DFT results

According to PBEsol, the CaNbBi2O8 (010) surface (space group Cmmm) (7.1 Å film) has a surface formation energy of 0.48 J m⁻².